r²SCAN ΔSCF run on amorphous InGaZnO4 of low density (5.53 g/cm³), O atom (neighbours Zn at 1.93 Å (which has 4 O), Zn at 1.97 Å (4 O), Zn at 2.00 Å (4 O), Zn at 2.01 Å (5 O); 3.9 Å from the defect) at an O vacancy holding one H (charge -1; as H on metal; the missing O was bonded to 1 In, 2 Ga and 1 Zn; nearest metals Ga at 1.8 Å, In at 2.5 Å, Ga at 2.5 Å, Zn at 2.7 Å and Zn at 2.9 Å) (remark: not checked against measurements; a learned potential made the glass; it may ionize in a larger cell; metals trap two of the electrons, and in HSE06 such forms are almost never as stable as charge +1; includes a lasting rearrangement of the glass; without the cell's charged background, about 0.2 eV higher per unit of positive charge) finished: core-level O 1s binding-energy shift (relative to its element's mean in the defect-free film) = -0.46 eV